First-principles data

formula; space group; method; remark; energy of formation [eV/atom]
Sn4SbAs3; Pm-3m; DFT-PBE; -; -0.01
NbMoRhAl; #99; PET-OMat-S (machine-learned potential); -; -0.34
MgZnSe2; Cm; PBE+D3; -; -0.95
ScGaAl2N4; #99; DFT (LDA); doubtful: it includes the strain energy of another functional's geometry; -1.61
half-Heusler ZrCoSb; -; DFT (LDA); -; -0.87
TiVSiGe; #35; DFT-r2SCAN; -; -0.34
Ca3GeP; #221; DFT-PBE; -; -0.59
Ta2AgAl5; #123; r2SCAN+D3(BJ); -; -0.11